| compound | case | method | remark | log10 of the site-normalised net rate (s⁻¹) at 150 °C, parallel reactions not considered | log10 of the site-normalised net rate (s⁻¹) at 250 °C, parallel reactions not considered | log10 of the site-normalised net rate (s⁻¹) at 350 °C, parallel reactions not considered |
|---|---|---|---|---|---|---|
| clean (100) surface of TiN | reaction [C2H5S]* + Ru(tmm)(CO)3 → [C2H5S]Ru(tmm)(CO)2* + CO (Ru(tmm)(CO)3 = tricarbonyl(trimethylenemethane)ruthenium) at a full inhibitor layer of diethyl sulfide (bound by Et2S → C2H5S* + C2H5*; 2.2 per nm²), less one molecule per cell,, 1.78 nm² supercell, gas pressure 10 Pa | transition-state theory on optB88-vdW//r2SCAN+rVV10 | not checked against measurements; a spectator ligand has slipped on or left its metal; an unconfirmed saddle; the separated products may be too high; the top may be a constrained point on the way into the layer; with estimated vibrations | -7.1 | -6.2 | -5.6 |